Simulation summary

trigonal BaSr2S3 (space group P-3m1, No. 164), neutral barium-on-strontium antisite defect, 24 atoms per supercell, pure elements as reference by PET-OMat-S (machine-learned potential) → formation energy E_f 0.24 eV
Be2HgZn3S6 (space group C2) by PET-MAD-S 1.6+D3(BJ) (machine-learned potential) (remark: without LO-TO splitting) → highest Γ-point phonon frequency 568 cm⁻¹
orthorhombic LaGa2Al4 (space group Cmmm, No. 65), (100)-oriented surface, 4.2 Å slab by DFT-PBEsol → surface energy 1.02 J/m^2
Ba4As (space group I4/m), Eu substituting for Ba, 1 in 20 by hybrid DFT (HSE06) (remark: doubtful: the cells may differ in a second way, such as a distortion that only some of them made, so their differences needn't come from the stated change) → DOS within ~0.4 eV of EF 0.752 states/eV per atom
trigonal Ga6PAs5 (space group P31m, No. 157), neutral gallium vacancy (site 3 of 3), 36 atoms per supercell, pure elements as reference by r²SCAN+D3(BJ) (remark: doubtful) → formation energy E_f 3.58 eV
orthorhombic InAlS2 (space group Ima2, No. 46), substitutional germanium impurity at the aluminum site, 1 in every 8 substituted by hybrid DFT (HSE06) → calculated E_gap (HOMO-LUMO) 0.572 eV, net spin magnetic moment per cell 1 Bohr magnetons, largest on-site spin moment 0.174 Bohr magnetons
tetragonal RuIrCu (space group P4/nmm, No. 129), (001)-oriented surface, 10.8 Å slab by hybrid DFT (HSE06) → calculated bandgap 0.00 eV
tetragonal TiPd8 (space group I4/mmm, No. 139), (001)-oriented surface, 3.9 Å slab by DFT (r2SCAN) → surface energy 1.78 J/m^2
monoclinic CsRbK2Pt2Te4 (space group C2, No. 5) by DFT (r2SCAN) → ΔEf -0.96 eV/atom
Mo4S7Te (space group P3m1) by MN12-SX → calculated largest spacing between adjacent energy levels near the Fermi level 0.457 eV, calculated E_gap (HOMO-LUMO) 0.457 eV
trigonal MgCdS2 (space group P3m1, No. 156), substitutional manganese impurity at the cadmium site (site 2 of 3), 1 in every 9 substituted by DFT-PBEsol → net spin magnetic moment per cell 5 Bohr magnetons, largest on-site spin moment 4.141 Bohr magnetons
tetragonal Sc5Ru4In (space group P4/mmm, No. 123), (101)-oriented surface, 6.3 Å slab by r²SCAN+rVV10 (remark: doubtful) → DOS within ~0.2 eV of EF 0.697 states/eV per atom
BaFeCoP2 (space group I-4m2) by DFT-PBEsol → DOS within ~0.2 eV of EF 0.445 states/eV per atom, G_Hill 68.05 GPa, E_VRH 167.1 GPa, C11 217.3 GPa, C12 63.81 GPa, C13 60.34 GPa
hexagonal tungsten telluride (WTe2) (space group P-6m2, No. 187), ultrathin sheet, layer count 1 by HISS+SOC → VBM depth below vacuum 4.67 eV
trigonal Pt2PdSn6 (space group P-3m1, No. 164) by DFT-PBEsol → bulk elastic modulus 103 GPa
monoclinic Rb2Cd2OSe2 (space group C2/m, No. 12), neutral oxygen vacancy, 28 atoms per supercell, pure elements as reference by DFT (r2SCAN) → formation energy E_f 2.91 eV
orthorhombic Nb3CN2 (space group Cmc21, No. 36), neutral niobium vacancy (next to 1 C and 5 N), 24 atoms per supercell, pure elements as reference by optB88-vdW (remark: doubtful: it includes the strain energy of another functional's geometry) → formation energy E_f 2.90 eV
tetragonal TaNb3Sn8 (space group P422, No. 89) by hybrid DFT (HSE06) → calculated bandgap 0.00 eV
Zr5RuFe4 (space group P4/mmm), (110) surface, 4.5 Å film by DFT-PBEsol → average distance from each atom to its closest neighbor 2.484 Å, height difference between the highest and lowest nuclei in the film 2.450 Å, shortest interatomic distance 2.452 Å
orthorhombic Cd3Hg2S5 (space group Imm2, No. 44), (100)-oriented surface, 8.3 Å slab by DFT (r2SCAN) → average distance from each atom to its closest neighbor 2.485 Å, height difference between the highest and lowest nuclei in the film 6.739 Å, shortest interatomic distance 2.472 Å
Mg2NiSi (space group P63/mmc), (11-20) surface, 8.2 Å film by DFT (LDA) (remark: doubtful: it includes the strain energy of another functional's geometry) → surface energy 1.20 J/m^2
cubic PdIn (space group Pm-3m, No. 221) by r²SCAN+SOC → DOS within ~0.4 eV of EF 0.312 states/eV per atom
monoclinic HfTa2Nb2C5 (space group C2/m, No. 12), (001)-oriented surface, 10.0 Å slab by DFT-PBEsol → calculated bandgap 0.00 eV
tetragonal Nb5WMo4 (space group P4/mmm, No. 123), (101)-oriented surface, 9.4 Å slab by DFT (r2SCAN) (remark: doubtful: the cells may differ in a second way, such as a distortion that only some of them made, so their differences needn't come from the stated change) → shortest interatomic distance 2.453 Å